crystal & space group & method & result \\
\hline
monoclinic MoGd$_{2}$O$_{6}$ & - & DFT-r2SCAN & ΔG_OH* 2.78 eV; overpotential for the oxygen evolution reaction (OER) 1.55 V; ΔG(OH* → O*) 2.11 eV; abs(ΔG_O* − ΔG_OH* − 1.6 eV) 0.51 eV \\
Ti$_{4}$Fe$_{3}$CaO$_{12}$ & Im$\bar{3}$ & r2SCAN+U & ΔG_OH* -0.04 eV; overpotential for the oxygen evolution reaction (OER) 0.76 V; ΔG(OH* → O*) 1.30 eV; abs(ΔG_O* − ΔG_OH* − 1.6 eV) 0.30 eV \\
ZnCu$_{2}$SiO$_{4}$ & Pc & DFT-r2SCAN & ΔG_OH* -0.12 eV \\
PbFeGe$_{3}$O$_{7}$(OH)$_{2}$·H$_{2}$O & P2$_{1}$/m & r2SCAN+U & ΔG_OH* 0.20 eV; overpotential for the oxygen evolution reaction (OER) 1.09 V; ΔG(OH* → O*) 2.32 eV \\
Ni$_{4}$SrO$_{8}$ & R$\bar{3}$m & r2SCAN+U & ΔG_OH* 1.93 eV \\
Nb$_{2}$HgO$_{6}$ & Pbcn & DFT-r2SCAN & ΔG_OH* 2.20 eV; overpotential for the oxygen evolution reaction (OER) 1.29 V; ΔG(OH* → O*) 2.52 eV; abs(ΔG_O* − ΔG_OH* − 1.6 eV) 0.92 eV \\
Mn$_{3}$Li$_{4}$O$_{7}$ & P$\bar{1}$ & r2SCAN+U & ΔG_OH* 1.16 eV; overpotential for the oxygen evolution reaction (OER) 0.42 V; ΔG(OH* → O*) 1.62 eV; abs(ΔG_O* − ΔG_OH* − 1.6 eV) 0.02 eV \\
alpha-sodium ferrite & - & r2SCAN+U & ΔG_OH* 1.40 eV; overpotential for the oxygen evolution reaction (OER) 0.79 V; ΔG(OH* → O*) 2.02 eV \\
NiCsAsO$_{4}$ & R$\bar{3}$ & r2SCAN+U & ΔG_OH* 1.18 eV; overpotential for the oxygen evolution reaction (OER) 1.20 V; ΔG(OH* → O*) 2.43 eV \\
MnBa$_{2}$O$_{3}$ & C2/c & r2SCAN+U & ΔG_OH* -0.19 eV \\
Gd2Mo3O12 & C2/c & r2SCAN+U & ΔG_OH* 2.35 eV; ΔG(OH* → O*) 2.46 eV; abs(ΔG_O* − ΔG_OH* − 1.6 eV) 0.86 eV \\
beta-ferrous molybdate & C2/m & r2SCAN+U & ΔG_OH* 0.97 eV; ΔG(OH* → O*) 2.27 eV; abs(ΔG_O* − ΔG_OH* − 1.6 eV) 0.67 eV \\
Mn$_{5}$O$_{8}$ & C2/m & r2SCAN+U & ΔG_OH* 0.73 eV; overpotential for the oxygen evolution reaction (OER) 0.59 V; ΔG(OH* → O*) 1.82 eV; abs(ΔG_O* − ΔG_OH* − 1.6 eV) 0.22 eV \\
KLiSmTaO5 & P4/nmm & DFT-r2SCAN & ΔG_OH* 1.48 eV; overpotential for the oxygen evolution reaction (OER) 0.99 V; ΔG(OH* → O*) 2.22 eV; abs(ΔG_O* − ΔG_OH* − 1.6 eV) 0.62 eV \\
CaFeO2 & P-421m & r2SCAN+U & ΔG_OH* -0.60 eV; overpotential for the oxygen evolution reaction (OER) 1.49 V; ΔG(OH* → O*) 0.72 eV \\
delafossite copper(I) gallium oxide & - & DFT-r2SCAN & ΔG_OH* 0.56 eV; overpotential for the oxygen evolution reaction (OER) 0.80 V; ΔG(OH* → O*) 2.03 eV; abs(ΔG_O* − ΔG_OH* − 1.6 eV) 0.43 eV \\